{"compound": "ordered Mg0.5Cd0.5O", "space_group": "R-3m", "method": "r2SCAN meta-GGA", "hole effective mass in the heaviest direction [m_e]": 2.103, "VB1–VB2 splitting at the VBM [eV]": 1.23}
{"compound": "TiAlCsO4", "space_group": "I-4", "method": "r²SCAN+rVV10", "magnetic moment per atom [Bohr magnetons per atom]": 0.00}